Simulation summary

* ruthenium silicide (RuSi2) [Fm-3m]: vdW-DF-cx mean atomic volume 15.3 Å3/atom
* bismuth ruthenium aluminum oxide (Bi2RuAlO6) [P4/mmm]: PBE mean density of states in a window of roughly ±0.2 eV centred on E_F 0.319 states/eV per atom, degree of spin polarisation around E_F -19.85 %, largest atomic spin magnetic moment 0.801 μB
* Ta3NbO10 [Amm2], -3.6% biaxial strain in the (001) plane: PBE (remark: doubtful) hole eff. mass (directional harmonic avg.) 2.002 m_e
* ordered Mg0.25Cd0.5Zn0.25O [P3m1], ε_biax = -1.5% in the (11-20) plane: LDA (remark: doubtful: the gap is so narrow that the bands may be inverted) hole eff. mass (directional harmonic avg.) 0.263 m_e